Simulation summary

With rev-vdW-DF2, we obtain for bulk solid Hf(C5H5)2Cl2 (hypothetical molecular crystal built by substitution into the Zr analogue's structure, P-1, 4 f.u. per primitive cell) a mean bond length ⟨d(Hf–Cl)⟩ of 2.429 Å, a mean bond length ⟨d(Hf–C)⟩ of 2.495 Å, a min. intermol. Cl-H dist. of 2.62 Å, a shortest intermolecular C···C distance of 3.22 Å and a shortest intermolecular H···H distance of 2.13 Å.